DFT results

At the HSE06+D3(BJ) level, a neutral Cl-on-Br antisite (site 1 of 2) in InClBr2 (#5) (32-site supercell) shows a calculated largest energy gap near the Fermi level of 3.904 eV and a calculated HOMO-LUMO energy gap ΔE_HL of 3.904 eV. At the PBEsol level, a neutral Ni-on-Cr antisite in CrNi2 (#139) (27-site supercell) shows a mean density of states in a window of roughly ±0.4 eV centred on E_F of 1.239 states/eV per atom.